crystal, space group, system, theory, remark, E_f [eV]
CdIn2SnO6, R3, "neutral O vacancy (site 1 of 2), 30-atom cell, from the pure elements", DFT-HSE06, doubtful: it includes the strain energy of another functional's geometry, 3.89